DFT results

Crystal & Symmetry & Case & Method & Remark & Surface energy [J/m²] \\
\hline
NiCoNbSi2 & No. 119 & (100)-oriented surface, t_film = 7.1 Å & DFT-PBEsol & - & 2.71 \\
alpha-moly disilicide & - & (001)-oriented surface, t_film = 7.8 Å & rVV10 & doubtful: it includes the strain energy of another functional's geometry & 2.37 \\
Ta2NbSi6 & C222 & (001) surface, 13.2 Å film & DFT-PBE & - & 2.39 \\
δ′-dititanium nitride & - & (110)-oriented surface, t_film = 4.4 Å & DFT-PBE & doubtful: it includes the strain energy of another functional's geometry & 2.72 \\
ordered Sc0.5In0.5N & No. 156 & (11-20)-oriented surface, t_film = 7.1 Å & TPSS & doubtful: it includes the strain energy of another functional's geometry & 1.47 \\
In2Sc2YN5 & No. 44 & (010)-oriented surface, t_film = 4.7 Å & DFT-PBE & - & 0.85 \\
Na4SnS4 & P-421c & (001) surface, 13.9 Å film & PET-OMat-S (machine-learned potential) & - & 0.34 \\
scandium orthoaluminate (ScAlO3) & No. 12 & (001)-oriented surface, t_film = 11.5 Å & DFT-PBEsol & doubtful: it includes the strain energy of another functional's geometry & 1.65 \\
ordered Hf0.8Zr0.2C & No. 12 & (110)-oriented surface, t_film = 9.3 Å & PET-OMAD-S (machine-learned potential) & - & 3.69 \\
ZrSi2-type hafnium disilicide & - & (110)-oriented surface, t_film = 10.7 Å & PW91 & doubtful: it includes the strain energy of another functional's geometry & 1.87 \\
monoclinic InGaO3 & C2/m & (001) surface, 17.9 Å film & DFT-r2SCAN & doubtful: it includes the strain energy of another functional's geometry & 1.61 \\
Pt2Mo & No. 71 & (001)-oriented surface, t_film = 8.3 Å & MEAM (force field) & - & 2.64 \\
PtRh & No. 123 & (110)-oriented surface, t_film = 9.6 Å & DFT-PBEsol & - & 2.49 \\
TaNaN2 & No. 166 & (11-20)-oriented surface, t_film = 9.3 Å & revTPSS & doubtful: it includes the strain energy of another functional's geometry & 1.49 \\
ordered Sb2Se0.5Te2.5 & No. 12 & (010)-oriented surface, t_film = 8.5 Å & PBE+D3(BJ) & doubtful: it includes the strain energy of another functional's geometry & 0.68 \\
TiCs2PCl & No. 187 & (11-20)-oriented surface, t_film = 8.5 Å & DFT-r2SCAN & doubtful: it includes the strain energy of another functional's geometry & -0.04 \\